First-principles data

NH2/NH3-terminated AlN(0001), with NH2 on 3/4 and NH3 on 1/4 of the topmost Al atoms, reaction Ru(PhEt)(Et-chd) → Ru(PhEt)* + Et-chd (Ru(PhEt)(Et-chd) = (1-ethyl-1,4-cyclohexadiene)(ethylbenzene)ruthenium), 1.00 nm² cell, gas at 10 Pa | transition-state theory on r2SCAN+rVV10 (remark: this method missed its lab check on sticking probabilities; a lower path may exist; an upper limit; from a constrained structure, not a true saddle; the polar slab has an unscreened field; with estimated vibrations) | log10 of the reactive uptake coefficient at 250 °C: -20.4
gas-phase oxidative addition (OA) step [Ir(acac)(CO)2] + H2 → [IrH2(acac)(CO)2], acac: acetylacetonate | transition-state theory with Eckart tunneling on ωB97M-V//ωB97X-D3(BJ) (remark: this method missed its lab check on rates; may be far slower at low pressure) | decadic logarithm of the fraction of reactive collisions in the infinite-pressure limit at 100 °C: -16.3 | decadic logarithm of the fraction of reactive collisions in the infinite-pressure limit at 200 °C: -13.4 | decadic logarithm of the fraction of reactive collisions in the infinite-pressure limit at 300 °C: -11.6 | decadic logarithm of the fraction of reactive collisions in the infinite-pressure limit at 400 °C: -10.3
vapor-phase conversion of PtCl2(CO) and N2O to PtOCl2(CO) and N2 via oxygen transfer | transition-state theory with Eckart tunneling on ωB97M-V//ωB97X-D3(BJ) (remark: this method missed its lab check on rates; needs a change of spin, so may be far slower; strong spin-orbit coupling is left out) | log10 of the singlet-channel reaction efficiency k/k_coll at 100 °C in the high-pressure limit: -18.6 | log10 of the singlet-channel reaction efficiency k/k_coll at 200 °C in the high-pressure limit: -15.4 | log10 of the singlet-channel reaction efficiency k/k_coll at 300 °C in the high-pressure limit: -13.3 | log10 of the singlet-channel reaction efficiency k/k_coll at 400 °C in the high-pressure limit: -11.8
clean (110) surface of NiAl, reaction MoCl5 → MoCl4* + Cl*, 0.92 nm² cell, gas at 10 Pa | transition-state theory on rev-vdW-DF2//r2SCAN+rVV10 (remark: this method missed its lab check on sticking probabilities; a higher saddle may lie on the way; an upper limit; no saddle was found) | log10 of the reactive uptake coefficient at 250 °C: 0.0
amorphous Si3N4 with 4.3 NH2 and 4.3 NH per 100 Å² of surface, reaction N-H* + SiH2I2 → N-SiH2I* + HI, 1.16 nm² cell, gas at 10 Pa | transition-state theory on r2SCAN+rVV10 (remark: this method missed its lab check on sticking probabilities; its edge-sharing tetrahedra may be unusually reactive; one patch of a glass that a learned potential made; the slab has a lower form) | log10 of the reactive uptake coefficient at 250 °C: -1.6
gas-phase reaction Ru(C6H6) + Si(OH)4 → RuH(OSi(OH)3)(C6H6), second reactant: a molecular model of a silanol, in a model with no Si-H; surface modeled: silica | transition-state theory with Eckart tunneling on ωB97M-V//ωB97X-D3(BJ) (ωB97X-V for some structures) (remark: not checked against measurements; another of the model's groups binds in the highest saddle, which may lie too low; needs a change of spin, so may be far slower; overstated, as the saddle lies below the reactants) | log10 of the singlet-channel reaction efficiency k/k_coll at 100 °C in the high-pressure limit: -3.8 | log10 of the singlet-channel reaction efficiency k/k_coll at 200 °C in the high-pressure limit: -4.4 | log10 of the singlet-channel reaction efficiency k/k_coll at 300 °C in the high-pressure limit: -4.7 | log10 of the singlet-channel reaction efficiency k/k_coll at 400 °C in the high-pressure limit: -4.9
the gas-phase reaction HfCpCl3 + Si(OH)3(Si(OH)3) → Hf(Si(OH)3)CpCl2 + SiCl(OH)3, second reactant: a molecular model of an oxygen vacancy, which is an Si-Si bond; surface modeled: silica | transition-state theory with Eckart tunneling on ωB97M-V//ωB97X-D3(BJ) (remark: not checked against measurements; another of the model's groups binds in the highest saddle, which may lie too low; a far lower saddle may exist) | decadic logarithm of the fraction of reactive collisions in the infinite-pressure limit at 100 °C: -13.9 | decadic logarithm of the fraction of reactive collisions in the infinite-pressure limit at 200 °C: -13.0 | decadic logarithm of the fraction of reactive collisions in the infinite-pressure limit at 300 °C: -12.4 | decadic logarithm of the fraction of reactive collisions in the infinite-pressure limit at 400 °C: -11.9
native oxide of tungsten, modeled as amorphous WO3 with 4.1 OH per nm², reaction O-H* + Hf(MeCp)2Me(OMe) → O-Hf(MeCp)2Me* + MeOH (Hf(MeCp)2Me(OMe) = methoxo(methyl)bis(methylcyclopentadienyl)hafnium), 1.46 nm² cell, gas at 10 Pa | transition-state theory on optB88-vdW//r2SCAN+rVV10 (remark: r2SCAN+rVV10 missed its lab check on sticking probabilities; an upper limit; no saddle was found; one patch of a glass that a learned potential made) | log10 of the reactive uptake coefficient at 250 °C: 0.0